gaseous AlH3(NHMe2), name: (dimethylamine)trihydridoaluminium / binary-encounter-Bethe (BEB) theory on G0W0 levels//ωB97X-D3(BJ) (remark: not checked against measurements) / position of the maximum in the electron ionisation cross-section 66 eV
gaseous BeH2, name: beryllium dihydride / binary-encounter-Bethe (BEB) theory on G0W0 levels//ωB97X-D3(BJ) (remark: not checked against measurements) / position of the maximum in the electron ionisation cross-section 56 eV
gaseous InCl2(StBu), name: (tert-butanethiolato)dichloroindium / binary-encounter-Bethe (BEB) theory on G0W0 levels//ωB97X-D3(BJ) (remark: not checked against measurements) / position of the maximum in the electron ionisation cross-section 70 eV
gaseous SnClBr3, name: tribromochlorotin / binary-encounter-Bethe (BEB) theory on G0W0 levels//ωB97X-D3(BJ) (remark: not checked against measurements) / position of the maximum in the electron ionisation cross-section 62 eV
gaseous FCN, name: cyanogen fluoride / binary-encounter-Bethe (BEB) theory on G0W0 levels//ωB97X-D3(BJ) (remark: not checked against measurements) / position of the maximum in the electron ionisation cross-section 99 eV
gaseous Te(OH)(OMe), name: hydroxo(methoxo)tellurium / binary-encounter-Bethe (BEB) theory on G0W0 levels//ωB97X-D3(BJ) (remark: not checked against measurements) / position of the maximum in the electron ionisation cross-section 73 eV
gaseous SbH2(tBu), name: (tert-butyl)dihydridoantimony / binary-encounter-Bethe (BEB) theory on G0W0 levels//ωB97X-D3(BJ) (remark: not checked against measurements) / position of the maximum in the electron ionisation cross-section 65 eV
gaseous B(CO), name: carbonylboron / binary-encounter-Bethe (BEB) theory on G0W0 levels//ωB97X-D3(BJ) (remark: not checked against measurements) / position of the maximum in the electron ionisation cross-section 80 eV